tetragonal BaAl$_2$HfO$_6$ [P4/mmm] / MACE-MPA-0+D3(BJ) (machine-learned potential) / ΔH$_f$: -3.1 eV/atom
tetragonal RhNiAl$_2$ [P4/mmm] / PW91 (remark: doubtful: it includes the strain energy of another functional's geometry) / ΔH$_f$: -0.8 eV/atom
HfTiSe4 [P-4m2] / DFT (PBE) / ΔH$_f$: -0.9 eV/atom
PtGe2 [P6/mmm] / rSCAN (remark: doubtful: it includes the strain energy of another functional's geometry) / ΔH$_f$: 0.4 eV/atom
trigonal Sn$_3$C$_3$Si$_2$ [P3m1] / PET-MAD-S 1.6 (machine-learned potential) / ΔH$_f$: 0.7 eV/atom
TaSnS$_4$, 2D slab / DFT-LDA (remark: doubtful: it includes the strain energy of another functional's geometry) / ΔH$_f$: -0.8 eV/atom
rhombohedral InBAs$_2$ [R3m] / DFT (r2SCAN) / ΔH$_f$: 0.2 eV/atom
tetragonal IrPtCuAl$_3$ [P4mm] / DFT (PBE) / ΔH$_f$: -0.7 eV/atom
orthorhombic CSi$_2$O$_6$ [C222] / DFT (r2SCAN) (remark: doubtful: it includes the strain energy of another functional's geometry) / ΔH$_f$: -2.3 eV/atom
rhombohedral ordered OsGe$_{0.25}$Si$_{0.75}$ [R3] / DFT (PBE) (remark: doubtful: it includes the strain energy of another functional's geometry) / ΔH$_f$: -0.1 eV/atom
Cd3SSe2 [Cm] / DFT (r2SCAN) (remark: doubtful: it includes the strain energy of another functional's geometry) / ΔH$_f$: -0.8 eV/atom
orthorhombic Cd$_3$CTe [Pmmm] / DFT (PBE) / ΔH$_f$: 0.5 eV/atom
hexagonal HfRhGe [P-62m] / LAK / ΔH$_f$: -0.9 eV/atom
rhombohedral AlSc$_3$O$_6$ [R3] / revPBE (remark: doubtful: it includes the strain energy of another functional's geometry) / ΔH$_f$: -3.2 eV/atom
monoclinic TaNbO$_5$ [Pm] / DFT-LDA / ΔH$_f$: -3.1 eV/atom
trigonal Sn$_3$TiS$_5$Se$_3$ [P3m1] / r²SCAN+SOC (remark: doubtful: it includes the strain energy of another functional's geometry) / ΔH$_f$: -0.7 eV/atom